Computed values

A Sn atom (bonded to 4 N, and to Si and Ni of the surface) of intact adsorbed Sn(NMe2)4 on pristine NiSi(010) in the Pnma setting with b as the smallest lattice parameter (θ = 0.44 nm⁻²) was studied in r2SCAN ΔSCF on r2SCAN+rVV10 geometries (remark: not checked against measurements; the thin slab distorts; the surface is metastable, as it has a lower form; at best metastable, as a reacted form is lower), where its core-level Sn 3d5/2 binding-energy shift (relative to Sn bonded to 4 N in gaseous Sn(NMe2)4, after adding the adsorbate-free surface's work function) equals -1.59 eV, its initial-state part of the Sn 3d5/2 shift (relative to Sn bonded to 4 N in gaseous Sn(NMe2)4, after adding the adsorbate-free surface's work function) equals 0.70 eV and its final-state (screening) part of the Sn 3d5/2 shift (relative to Sn bonded to 4 N in gaseous Sn(NMe2)4, after adding the adsorbate-free surface's work function) equals -2.29 eV.